First-principles data

Crystal, Case, Method, Remark, Energy of the transition state with respect to the separated reactants [eV], Activation energy from the adsorbed state [eV]
a-HfO2 with a surface OH coverage of 6.7 per nm², "reaction [C2H2N3]* + HfCp(NMe2)3 → NMe2* + [C2H2N3]Hf(C5H5)(NMe2)2* (HfCp(NMe2)3 = (cyclopentadienyl)tris(dimethylamido)hafnium) at a full inhibitor layer of 1,2,4-triazole (bound by triazole + OH* → C2H2N3* + H2O; 4.2 per nm²), lateral cell area: 1.19 nm²", HSE06-D3(BJ)//r²SCAN+rVV10, not checked against measurements; an unconfirmed saddle; one patch of a glass that a learned potential made, 1.01, 1.97